First-principles data

Q: What does vdW-DF give for ZnVO3 (Cmcm)?
A: The total magnetic moment per atom is 0.20 μB/atom.

Task: estimate the EAM (force field) result for TaNi$_2$ intermetallic (I4/mmm) ((100) in-plane biaxial strain of +2.25%, no out-of-plane cell relaxation).
Answer: E(ε) − E(0) 9.935 meV per atom and average in-plane stress (tensile positive) 5.432 GPa